{"formula": "cadmium telluride", "case": "germanium incorporated on the cadmium sublattice", "xc": "r2SCAN+rVV10 with HSE06 band edges", "remark": "a further charge may be stable", "maximum stable charge state, q_max [e]": 2, "lowest value of q among the stable charge states [e]": 0.00}
{"formula": "amorphous SiO2 with an OH coverage of 4.1 nm⁻²", "case": "etch step (*O)2Si(OH)2 + HF(g) + H2O(g) → (*O)SiF(OH)2 + *OH + H2O(g) (HF breaking the Si-O back bond, with H2O as the proton's relay), initial d(Si–O) = 1.60, 1.63, 1.64, 1.64 Å at one Si site, 1.45 nm² supercell", "xc": "HSE06-D3(BJ)//r2SCAN+rVV10", "remark": "not checked against measurements; a better way to the gas may need less; one patch of a glass that a learned potential made; one site of one small amorphous model; the surface is metastable, as it has a lower form", "reaction energy of the product desorption step [eV]": 0.62}
{"formula": "RhSi", "sg": "Pnma", "case": "Pd migration by the vacancy mechanism, on Si's site, paired with a vacancy of Si, axes b < a < c", "xc": "r2SCAN meta-GGA", "net Bader charge of the Pd atom in the transition state [e]": -0.48, "local magnetic moment on Pd in the transition state [Bohr magnetons]": 0, "transition-state relaxation volume [Å³]": 3.3, "closest Pd-Si contact in the saddle-point configuration [angstrom]": 2.24, "closest Pd-Rh contact in the saddle-point configuration [angstrom]": 2.56}
{"formula": "Sr-substituted polar orthorhombic Hf0.5Zr0.5O2 with Sr on 3.12% of cation sites, having compensating vacancies on 1.56% and uncompensated vacancies on 1.56% of its O sites", "case": "zero stress, one Zr16Hf15SrO62 special quasirandom structure (SQS)", "xc": "r2SCAN+rVV10", "cell volume per cation [Å³]": 33.71, "mean polar shift of the anions from ideal fluorite positions [angstrom]": 0.271}
{"formula": "a-InGaO (In:Ga = 2:1)", "case": "In atom (bonded to 5 O; 3.68 Å from the defect) at an O vacancy holding one H (charge +1; as H on metal; the missing O was bonded to 2 In and 1 Ga; nearest metals In at 1.9 Å, Ga at 2.0 Å, In at 2.5 Å, In at 3.4 Å and In at 3.4 Å)", "xc": "r2SCAN meta-GGA", "remark": "not checked against measurements; a learned potential made the glass; without the cell's charged background, about 0.2 eV higher per unit of positive charge; with the core hole its sign may differ", "initial-state contribution to the In 1s binding energy shift from the average over In atoms in the defect-free film [eV]": 0.07, "In 1s binding energy shift in the initial-state approximation, relative to the same atom without the defect [eV]": 0.06}
{"formula": "amorphous multicomponent oxide with In, Ga and Zn cations in a mole ratio of 1:1:2", "case": "O atom (bonded to 2 In and 2 Zn; 2.52 Å from the defect) at an O vacancy holding one H (charge -1; as H on metal; the missing O was bonded to 1 In and 3 Zn; nearest metals Zn at 1.7 Å, In at 1.8 Å, Zn at 2.2 Å, Zn at 2.5 Å and Zn at 3.5 Å)", "xc": "r2SCAN meta-GGA", "remark": "not checked against measurements; a learned potential made the glass; it may ionize in a larger cell; metals trap two of the electrons, and in HSE06 such forms are almost never as stable as charge +1; without the cell's charged background, about 0.2 eV higher per unit of positive charge; with the core hole its sign may differ", "initial-state contribution to the O 1s binding energy shift from the average over O atoms in the defect-free film [eV]": -0.23, "O 1s binding energy shift in the initial-state approximation, relative to the same atom without the defect [eV]": -0.05}
{"formula": "the reaction Ni(EtCp)* + H* → Ni* + EtCpH* on Al-terminated Ni2Al3(10-11)", "case": "EtCpH: 1-ethylcyclopentadiene", "xc": "r2SCAN+rVV10//rev-vdW-DF2", "remark": "this method puts whole depositions too far uphill", "ΔE of reaction with adsorbates at infinite separation [eV]": 1.36}
{"formula": "nitrogen on the oxygen site near the interface of a-HfO2 on a-InGaZn4O7", "case": "0.8 Å into the amorphous InGaZn4O7 from interface 2, at a site bonded to 1 Hf + 1 In + 2 Zn, Fermi level at the VBM of amorphous InGaZn4O7, against N2 molecules and O2 molecules", "xc": "r2SCAN meta-GGA", "remark": "one site in one model; not checked against measurements", "defect formation energy E_f for q = 0 [eV]": 4.68, "defect formation energy E_f for q = -1 [eV]": 5.46}
{"formula": "Sb diffusion along the symmetric tilt grain boundary of hcp Ru with boundary plane (10-11) and tilt axis [1-210]", "xc": "GGA-PBEsol", "remark": "the same calculation in r2SCAN missed its lab check", "activation energy for migration of the Sb–vacancy pair on Ru sites along [1-210] [eV]": 2.22, "activation energy for migration of the Sb–vacancy pair on Ru sites along [10-1-2] [eV]": 2.96}
{"formula": "gas-phase formation of ZnH2 and C2H6 from ZnH(C2H5) and H2 by protonolysis", "xc": "r2SCAN-D4//ωB97X-D3(BJ)", "ΔH_rxn at 298 K [kJ mol⁻¹]": -37.0}
{"formula": "InSb (F-43m) with Ge replacing 1.56% of the Sb atoms (2.3×10²⁰ cm⁻³)", "case": "neutral dopant repeated periodically, cell clamped at the dopant-free r2SCAN+rVV10 lattice, SO coupling ignored", "xc": "LAK on r2SCAN geometries", "remark": "not checked against measurements", "rms hole–impurity matrix element times supercell volume at momentum transfer 0.42 Å⁻¹, 0.18 eV from the band edge [eV Å³]": 46}
{"formula": "anatase TiO2 co-doped with 2 La and 1 W on Ti sites per 8 formula units", "case": "lowest-energy config. found, stress = 0, SG P1, ideal anatase axes, a ≤ b, single domain, const. strain, T = 0 K", "xc": "GGA-PBEsol", "remark": "the same calculation in r2SCAN+rVV10 missed its lab check; the anatase cell is probably only metastable; the anatase cell is partly reconstructed", "differential permittivity along a averaged over fields from −1 to +1 MV/cm": 25.7, "induced dipole moment per unit volume along a at 1 MV/cm (stiffer bias polarity) [μC/cm2]": 2.19, "ESD at 1 MV/cm along a (stiffer bias polarity) [J/cm³]": 1.09, "induced dipole moment per unit volume along a at 1 MV/cm (softer bias polarity) [μC/cm2]": 2.20, "a-axis stored energy density U at 1 MV/cm for the softer polarity [J/cm³]": 1.10}